First-principles data

| Formula | Symmetry | Functional | Remark | Formation energy from the elements [eV/atom] |
|---|---|---|---|---|
| Sc2RuPt | Fm-3m | PET-OMat-S (machine-learned potential) | - | -0.93 |
| LaAg3Sb2 | P-3m1 | DFT (PBEsol) | - | -0.44 |
| AlMgAsSe | R3m, rhombohedral | BEEF-vdW | - | -0.83 |
| CdMg₂Br₆ | C2/m, monoclinic | r2SCAN+D3(BJ) | - | -1.68 |
| Zr4NbN5 | R-3m | r2SCAN+rVV10 | doubtful: it includes the strain energy of another functional's geometry | -1.88 |
| RhSeSO₈ | Cm, monoclinic | r2SCAN+D3(BJ) | doubtful: it relaxed to a cell whose proportions differ from the given one's by over 8% | -0.85 |
| CoMoW | Imm2, orthorhombic | r2SCAN-L | doubtful: it includes the strain energy of another functional's geometry | 0.34 |
| In₃B₂As₅ | Imm2, orthorhombic | hybrid DFT (HSE06) | - | -0.03 |